With transition-state theory on rev-vdW-DF2//r²SCAN+rVV10, we obtain for the reaction [CH3O3S]* + HfCl4 → Cl* + [CH3O3S]HfCl3* at a full inhibitor layer of methanesulfonic acid (bound by MeSO3H → CH3SO3* + ½ H2; 5.7 per nm²) on bare Ru(0001) slab (supercell area 1.57 nm², p_gas = 10 Pa) (remark: not checked against measurements; from a constrained structure, not a true saddle; the product can fall back, so it assumes a further step that takes 1 s; the top may be a constrained point on the way into the layer; with estimated vibrations) a log10(r_net / s⁻¹) per site at 150 °C, competing reactions neglected of -6.7, a log10(r_net / s⁻¹) per site at 250 °C, competing reactions neglected of -5.9 and a log10(r_net / s⁻¹) per site at 350 °C, competing reactions neglected of -6.9.
Calculations on an O atom (bonded to 1 In, 1 Ga and 1 Zn; 2.46 Å from the defect) at an O vacancy holding two H (charge +2; as one H on metal and a hydroxyl; the missing O was bonded to 1 In, 1 Ga and 1 Zn; nearest metals In at 2.0 Å, Ga at 2.0 Å, Zn at 2.5 Å, Zn at 2.9 Å and Ga at 2.9 Å) in InGaZnO4 (amorphous, quench rate = 3 K/ps) with DFT-r2SCAN (remark: not checked against measurements; a learned potential made the glass; without the cell's charged background, about 0.2 eV higher per unit of positive charge; with the core hole its sign may differ) yield an O 1s binding energy shift without final-state effects, relative to the O average in the defect-free film of 0.00 eV and an O 1s binding energy shift in the initial-state approximation, relative to the same atom without the defect of 0.04 eV.
With scalar-relativistic r²SCAN, we obtain for an isolated pair of neutral Rb and Mo atoms (lowest electronic state found, relative to the separate atoms) (remark: not checked against measurements) a pair potential V(r) at r = 0.8 Å of 481.7 eV, a pair potential V(r) at r = 0.9 Å of 309.3 eV, a pair potential V(r) at r = 1 Å of 199.8 eV, a pair potential V(r) at r = 1.1 Å of 130.6 eV, a pair potential V(r) at r = 1.2 Å of 86.34 eV and a pair potential V(r) at r = 1.3 Å of 57.45 eV.
Calculations on an unsupported (010) nanosheet comprising 6 cationic layers of orthorhombic Pca21-Hf0.5Zr0.5O2 (polar axis c, Hf and Zr in alternate planes, with 1 × (3 O replaced by 2 N) on each face per 27 Å² cell) with one-shot HSE06 on r²SCAN+rVV10 orbitals and geometries (remark: not checked against measurements) yield a surface energy γ (mean of both faces, relative to the crystal and free NH3 and H2O at 0 K) of 4.6 J m⁻², a relative energy ΔE with the bulk m-phase (P21/c) and isolated NH3 and H2O at 0 K as reference states of 1328.4 meV per cation, a parent-crystal ΔE vs. bulk monoclinic (P21/c) of 66.1 meV per cation, an oxygen-to-nitrogen exchange reaction energy of the bare film with NH3, evolving H2O, per 3 O replaced by 2 N (negative when favoured) of 4.535 eV and an ionization energy shift with respect to the bare film (referenced to the bulk band edge, average of both faces) of -1.00 eV.
Calculations on (benzene)(1,3-cyclohexadiene)ruthenium adsorbed on a full inhibitor layer of acetylacetone (enol) (bound by Hacac + NH2* → C5H7O2* + NH3; 3.4 per nm²) on amorphous Si3N4 with 4.3 NH2 and 4.3 NH per nm² (1.16 nm² cell) with optB88-vdW//r²SCAN+rVV10 (remark: not checked against measurements; one patch of a glass that a learned potential made; the slab has a lower form) yield a ΔE_ads for the molecularly adsorbed state (negative = stable) of -0.76 eV.
Calculations on an O atom (in OH; bonded to H, and to Si of the surface; donating an H bond to O) of reacted H2O2 (split into 2 × OH (on Si)) on (OH + H)/Si(100)-(2×1) (one pair per dimer, all OH on one side of the row) (at a coverage of 0.85/nm²) with r²SCAN on r²SCAN+rVV10 geometries (remark: other products may be lower) yield a ground-state Bader charge of O of -1.50 e, a Q_Bader of O (final state, incl. core-hole charge) of -0.87 e and a Bader electrons gained by the adsorbate upon core-hole creation (overestimates the charge transfer) of 0.20.
Calculations on HfI4 adsorbed on a full inhibitor layer of acetic acid (bound by AcOH → C2H3O2* + ½ H2; 7.4 per nm²), less one molecule per cell, on bare W(110) slab (supercell area 1.48 nm², p_gas = 10 Pa) with transition-state theory on rev-vdW-DF2//r²SCAN+rVV10 (remark: not checked against measurements; with estimated vibrations) yield a log10 of the equilibrium fractional coverage by the intact molecule at 250 °C, ignoring reactions of -10.4.
Calculations on gaseous Mo(C2H4) (name: (ethylene)molybdenum) with ωB97X-D3(BJ) yield a zero point energy (ZPE) of 1.408 eV, a lowest harmonic frequency of 502 cm-1 and a highest harmonic frequency ω_max of 3173 cm-1.
With r²SCAN+rVV10, we obtain for the reaction Si-C + NH3 → Si-NH2 + H-C of one molecule with one Si-C bond in organosilicate glass (SiCOH) with 25% of the bridging O atoms replaced by CH2 (Si32C16O48H32 supercell) (for the bond with the lowest-energy transition state found) (remark: barely checked against measurements; the glass is a bond-switching model; probably about 0.2 eV too low, to judge by coupled cluster on molecules) a reaction barrier measured from the molecule's most stable state beside the bond of 0.75 eV.
Calculations on N_i diffusion in cubic molybdenum (Im-3m, No. 229) (path: the lowest for long-range travel) with RPBE (remark: the same calculation in PBEsol missed its lab check) yield an activation volume for migration (positive when the barrier increases with pressure) of 1.6 Å^3, a lowest slope of migration energy vs. tensile biaxial strain in the (110) plane among hop orientations of -49 meV/%, a maximum ∂E_m/∂ε_biax over orientations, (110) plane, tensile strain positive of 12 meV/%, a lowest (signed) strain coefficient of the migration energy among orientations, under uniaxial tension along [100] of -40 meV/% and a (∂E_m/∂ε)_max over orientations, uniaxial stress along [100], tension positive of 41 meV/%.
With DFT-r2SCAN, we obtain for Si on Ga's site next to interstitial H in wurtzite GaN (P63mc) (charge 0, Cs symmetry, local vibrational mode: the 7th highest of 11, in a phonon gap) a fraction of the mode's kinetic energy on one N atom 1.94 Å from the defect Si atom of 0.36, a mode kinetic energy fraction on N at 1.82 Å from the defect Si atom (higher value of 2 such neighbors) of 0.29, a fraction of the mode's kinetic energy localized on the defect's Si atom of 0.11 and a fraction of the mode's kinetic energy on an N atom 1.82 Å from the defect's Si (smaller fraction of 2 such atoms) of 0.02.
Calculations on V_Ga in corundum-type gallium sesquioxide (defect charge -3, concentration 1e20 cm⁻³, carrier-phonon scattering not included) with PBEsol (partly with r²SCAN force constants) + T-matrix and Boltzmann transport (remark: the same calculation in r2SCAN missed its lab check on dopants that give free carriers; the defect's scattering is probably a little low; the change in the bonds probably reaches beyond the atoms calculated; a lower structure may have been missed; this charge state may not be the stable one) yield an average inverse phonon lifetime due to defects at 1.5 THz of 3.2 ns⁻¹, an average inverse phonon lifetime due to defects at 2 THz of 10 ns⁻¹, an average inverse phonon lifetime due to defects at 3 THz of 90 ns⁻¹, an average inverse phonon lifetime due to defects at 4 THz of 110 ns⁻¹, an average inverse phonon lifetime due to defects at 6 THz of 130 ns⁻¹ and an average inverse phonon lifetime due to defects at 8 THz of 200 ns⁻¹.
Calculations on butylamine adsorbed on bare TiN(100) (1.16 nm² cell) with rev-vdW-DF2//r²SCAN+rVV10 (remark: not checked against measurements) yield a ΔE_ads for the molecularly adsorbed state (negative = stable) of -1.19 eV.
Calculations on hydrogen segregated at the Ru(0001)∥Ta-terminated WC-type TaN(0001) coincidence interface (one impurity atom per 1.01 nm², near-coincidence match of 16:13 surface cells, in-plane rotation 13.9°, misfit accommodated by straining TaN 2.2% and 2.2%) with DFT-r2SCAN (remark: this method missed its lab check; an idealized interface, with no sites tried inside the TaN; the host has moments that may be an artifact; the conductor would break within itself first) yield a Rice-Wang change in work of separation per solute atom, solute on the Ru fracture surface (negative if embrittling) of -0.41 eV and an areal change in interface separation energy caused by the solute, solute left on the Ru surface of -0.06 J m⁻².
With DFT-PBEsol, we obtain for a rutile cell of 8 TiO2 formula units with 1 Ti replaced with Be and 1 O atom removed (lowest-energy arrangement identified, unstressed, P1, a ≤ b in the ideal rutile setting, single-domain constant-strain response at 0 K) (remark: the same calculation in r2SCAN+rVV10 missed its lab check; the cell is polar, so this may be a frozen ferroelectric's response; undoped rutile TiO2 comes out much too soft) a lowest eigenvalue of ε(0) of 41.8, an intermediate principal static dielectric constant of 55.6 and an ε_static (largest eigenvalue) of 64.0.
Calculations on K interstitial in a-Ta2O5 (charge state q = +1, arithmetic mean over cells) with DD-PBE0 on r²SCAN geometries (remark: not checked against measurements; a learned potential made the glass; a lower path may be missing) yield an effective migration barrier over 10 Å, measured from the lowest site of 2.79 eV.